Calculations on Cl6CrW in P-31m with r²SCAN+U+rVV10 yield a mass per unit volume of 3.73 g/cc.
With DFT-HSE06, we obtain for Y2HfO5 in C2/c a calculated smallest valence-to-conduction band separation at the same k-point of 6.41 eV, a mass per unit volume of 6.43 g/cc and a decomposition energy (negative if stable) of 61 meV atom⁻¹.
With r²SCAN+rVV10, we obtain for LiS4SnTa2 in P-3m1 a magnetic moment per atom of 0.00 μB per atom.
Calculations on Cs2Li2HfTe4 in C222 (gap: HSE06, wavelength: 589, thickness: 500) with r²SCAN+rVV10 yield a calculated Kane parameter E_p for the transition across the lowest direct bandgap of 0.32 eV.